compound; symmetry; case; method; remark; result
Cu; Fm-3m; cleavage through a sheet of P on Cu sites in the (100) plane, 3.92 P per nm² or 1 per 4 primitive cells of the plane, neutral cell, cut between atomic planes 1.79 Å apart; RPBE on rescaled r2SCAN geometries; not checked against measurements; relaxed work of separation (both faces together) 2.09 J/m²
Zn diffusion along the Σ9 (114)[1-10] STGB in bcc Mo; -; -; RPBE; the same calculation in r2SCAN missed its lab check; "activation energy including any defect formation (along [1-10]) 1.91 eV; activation energy including any defect formation (along [22-1]) 2.77 eV; activation energy in the easiest direction minus the bulk's -2.01 eV; activation energy in the easiest direction minus the bulk's, plus the segregation energy -2.56 eV"
amorphous 3:2:1 indium-gallium-zinc oxide; -; "O atom (bonded to 2 In and 1 Ga; 3.31 Å from the defect) at an O vacancy holding one H (charge -1; as H on metal; the missing O was bonded to 2 In and 1 Ga; nearest metals Ga at 1.7 Å, In at 1.8 Å, In at 2.2 Å, Ga at 3.1 Å and Ga at 3.4 Å)"; r2SCAN; "such values missed their lab check; a learned potential made the glass; it may ionize in a larger cell; metals trap two of the electrons, and in HSE06 such forms are almost never as stable as charge +1"; "quadrupole coupling C_Q of ¹⁷O 5.58 MHz; field-gradient asymmetry η 0.28"
ceria (CeO2); -; Pt in an interstitial position (Pt_i); HSE06; "a lower state may be missing; spin-orbit coupling matters here, and is left out; less sure for a partly filled d or f shell; r2SCAN misplaces the host's 4f levels; the host's gap may be too narrow; this method missed its lab check"; "transition level above valence band (+4/+2) 1.83 eV; transition level below conduction band (+4/+2) 1.79 eV"